Computed values

HISS gives KNaPH [P3m1] (remark: without LO-TO splitting) a highest-frequency Γ mode without LO–TO splitting of 2276 1/cm.
DFT (LDA) predicts that Cd2Si [Fm-3m] (remark: without LO-TO splitting) has a highest-frequency Γ mode without LO–TO splitting of 200 1/cm.
MACE-MPA-0+D3(BJ) (machine-learned potential) predicts that YGaAl2N4 [Pmm2] (+1.2% [010] uniaxial strain) (remark: without LO-TO splitting) has a highest-frequency Γ mode without LO–TO splitting of 687 1/cm.
hybrid DFT (HSE06) gives ordered Ta0.25Nb0.75Mo [Pmmm] (-0.8% [010] uniaxial strain) (remark: without LO-TO splitting) a highest-frequency Γ mode without LO–TO splitting of 260 1/cm.
DFT (r2SCAN) predicts that VMoPt4 [Pmmm] (fixed NbMoPt4 cell) (remark: without LO-TO splitting) has a highest-frequency Γ mode without LO–TO splitting of 206 1/cm.
DFT (PBEsol) predicts that Lu2Ge2O7 [Fd-3m] (on the lattice of Lu2Si2O7) (remark: without LO-TO splitting) has a highest-frequency Γ mode without LO–TO splitting of 870 1/cm.
MACE-MPA-0 (machine-learned potential) gives V2Tl [I4/mmm] (on the lattice of Nb2Tl) (remark: without LO-TO splitting) a highest-frequency Γ mode without LO–TO splitting of 187 1/cm.
DFT (PBEsol) predicts that Sc4In3N7 [R-3m] (remark: without LO-TO splitting) has a highest-frequency Γ mode without LO–TO splitting of 627 1/cm.